{"formula": "gamma-magnesium hydride", "xc": "HSE06 hybrid DFT", "calculated electronic band gap [eV]": 4.73}
{"formula": "Cu₄TeS₃", "sg": "P4̄3m", "xc": "r2SCAN+rVV10, from the Fermi surface", "direction-averaged plasma frequency [eV]": 3.73}